r2SCAN+rVV10 run on Fm-3m Ag(111) on R-3c TeO3(0001) finished: shortest interatomic distance across the interface = 2.23 angstrom, interface dipole = -3.46 eV
r2SCAN+rVV10 run on P63mc GaN(10-10) on R-3m B6As(01-12) finished: ideal work of separation (W_sep) = 3.32 J/m2, shortest interatomic distance across the interface = 1.54 angstrom, interface dipole = -0.319 eV
r2SCAN+rVV10 with HSE06 band edges run on V(110) deposited on Zr-terminated SrZrO3(010) finished: ΦBn = 1.17 eV
r2SCAN+rVV10 with HSE06 band edges run on P-3m1 CaO2H2(0001) grown on R-3 ScCl3(0001) finished: valence band discontinuity ΔEv (positive if higher in the film) = 2.90 eV, conduction band discontinuity ΔEc (positive if higher in the film) = 3.89 eV
a learned potential, on a structure that it relaxed and DFT didn't run on zinc manganese oxide (Zn2MnO3) in No. 26, partner: Pt(111), face: (1 0 0) finished: adhesion work with the platinum (111) surface predicted by a machine-learned interatomic potential on its own optimized geometry, without DFT optimization = 1.80 J/m2, wetting ratio with Pt(111) from a machine-learned potential (structure relaxed with that potential, not with DFT) = 0.41, ML-potential excess energy per unit area of the interface with Pt(111) (relaxed with the same potential only, not with DFT) = 2.62 J/m2
a dielectric-dependent hybrid with spin–orbit coupling run on Na0.5K0.5NbO3/AgNb0.75Ta0.25O3 interface on Na0.5K0.5NbO3(001) (remark: this method failed a lab check: barrier for electrons) finished: conduction band discontinuity ΔEc (positive if higher in the second layer) = 0.0262 eV
r2SCAN+rVV10 with HSE06's edges run on titanium silicide (TiSi) in No. 63, partner: GaN(10-10), face: (0 1 0) finished: electron Schottky barrier in contact with GaN(10−10) from r2SCAN+rVV10 using HSE06 band edges = 0.97 eV, Schottky barrier EF − EV at the junction with GaN(10−10) (r2SCAN+rVV10, HSE06-corrected band edges) = 2.27 eV
r2SCAN+rVV10 with HSE06 band edges run on Fm-3m Ag(100)/P4_2/mnm SnO2(110) contact (remark: this method failed a lab check: a barrier's change between two metals on one substrate) finished: ΦBn = -0.230 eV, ΦBp = 3.08 eV [measured: Ag on SnO2: Schottky barrier for electrons 0.65 eV (298 K, photoresponse)]
r2SCAN+rVV10 run on C2/m As2Te3(001) covered by P4_2/mnm IrO2(110) (remark: this method failed a lab check: work of separation) finished: ideal work of separation (W_sep) = 1.37 J/m2
r2SCAN+rVV10 run on Pmmn CuTe(001) covered by Fm-3m ScS(100) finished: ideal work of separation (W_sep) = 0.688 J/m2, shortest interatomic distance across the interface = 2.97 angstrom, Φ(film) − Φ(substrate) = -1.95 eV
HSE06 with spin–orbit coupling run on Ge/Ge0.5625Si0.4375 interface on Si0.25Ge0.75(001) finished: conduction band discontinuity ΔEc (positive if higher in the second layer) = -0.228 eV, valence band discontinuity ΔEv (positive if higher in the first layer) = 0.378 eV, calculated band gap of the first layer = 0.704 eV, calculated band gap of the second layer = 0.855 eV
r2SCAN+rVV10 run on I4_1/amd ZrSiO4(110) covered by P4_2/mnm RuO2(100), lattice match 2 finished: shortest interatomic distance across the interface = 2.03 angstrom, interface dipole = -0.339 eV